DFT results

crystal & symmetry & case & functional & remark & substitution energy [eV] \\
\hline
LiSc2Pt & Fm-3m & Ti at the Sc position, site fraction 1/16 & SevenNet-0 (machine-learned potential) & - & 0.39 \\
ordered Cd0.5Hg0.25Zn0.25Te & I-4 & Bi at the Hg position, site fraction 1/4 & PBE+D3(BJ) & - & 1.51 \\
ordered In0.5Ga0.5AlO3 & R3 & Mg at the Al position (site 2 of 2), site fraction 1/8 & MACE-MPA-0 (machine-learned potential) & - & 1.99 \\
ordered HgS0.5Se0.5 & P3m1 & Ga at the Hg position (site 3 of 6), site fraction 1/18 & GGA-PBE & doubtful: it includes the strain energy of another functional's geometry & -0.82 \\
type-VIII clathrate silicon & - & substitutional Ga impurity (site 2 of 4), site fraction 1/46 & LDA & doubtful: it includes the strain energy of another functional's geometry & 1.26 \\
YLuTa2O8 & P2 & Ti at the Ta position (site 2 of 2), site fraction 1/4 & GGA-PBE & doubtful: it includes the strain energy of another functional's geometry & 2.29 \\
NiCu2 & Fm-3m & Pt at the Ni position, site fraction 1/8 & AM05 & doubtful: it includes the strain energy of another functional's geometry & -0.33 \\
Ge6Si & Cm & As substituting for Si (site 2 of 2), 1 in 6 & LDA & doubtful: it includes the strain energy of another functional's geometry & 0.35 \\
Cu3Au-type HfIr3 & - & Cu at the Ir position, site fraction 1/24 & PET-OMAD-S (machine-learned potential) & - & 0.58 \\
rock-salt lead telluride & - & In at the Pb position, site fraction 1/16 & LDA & doubtful: it includes the strain energy of another functional's geometry & 0.36 \\
ordered W0.5Mo0.5Se1.5Te0.5 & P3m1 & As at the Te position, site fraction 1/4 & rev-vdW-DF2 & - & 0.49 \\
SiAl2 & I4/mmm & Zn at the Al position, site fraction 1/18 & LAK & doubtful: it includes the strain energy of another functional's geometry & 0.48 \\
TiMo3N4 & P-6m2 & Mn substituting for Mo (site 2 of 2), 1 in 12 & GGA-PBEsol & - & 0.83 \\
Ge2SbAlTe5 & P3m1 & Bi at the Te position (next to 6 Ge), site fraction 1/20 & LDA & doubtful: it includes the strain energy of another functional's geometry & 0.87 \\
TiSnS4 & Imma & Zr substituting for Sn, 1 in 6 & GGA-PBE & - & -3.69 \\
Ge2SiC & P3m1 & Al at the Si position, site fraction 1/9 & PW91 & doubtful: it includes the strain energy of another functional's geometry & 0.13 \\
γ-GaSe & R3m & Hg substituting for Ga (site 2 of 2), 1 in 14 & SevenNet-0+D3(BJ) (machine-learned potential) & - & 1.14 \\
B2 AlRu & Pm-3m & Mn at the Ru position, site fraction 1/16 & GGA-PBE & doubtful & 0.25 \\
WNbS2Se2 & P3m1 & Cr at the Nb position, site fraction 1/4 & PET-OMat-S (machine-learned potential) & doubtful: it includes the strain energy of another functional's geometry & 0.97 \\
δ′-NbN & P63/mmc & Mo substituting for Nb, 1 in 18 & GGA-PBE & - & 1.72 \\
TaMo3N4 & P-6m2 & Ti at the Ta position, site fraction 1/4 & PET-MAD-S 1.6 (machine-learned potential) & - & -1.47 \\
TaRuCoAl & P4mm & Au at the Ru position, site fraction 1/8 & GGA-PBE & doubtful: it includes the strain energy of another functional's geometry & 1.48 \\
ordered W0.75Mo0.25Si2 & Pmmm & In at the Si position (next to 5 Si and 5 W), site fraction 1/16 & r²SCAN & doubtful: it includes the strain energy of another functional's geometry & 2.49 \\
In3Al3PAs5 & P3m1 & Zn substituting for Al (site 2 of 3), 1 in 9 & MACE-MPA-0 (machine-learned potential) & - & 0.57 \\